Computed values

Crystal & Space group & Method & Formation energy from the elements [eV/atom] \\
\hline
Ni$_{2}$Y$_{2}$Ge & Immm & GGA-PBEsol & -0.7 \\